At the HSE06 level, FeSb4O12 (space group P1, No. 1) shows a theoretical bandgap of 2.14 eV. At the HSE06 level, Cs5PmO4 (space group Pmmn) (remark: 4f levels left out) shows a theoretical bandgap of 2.89 eV.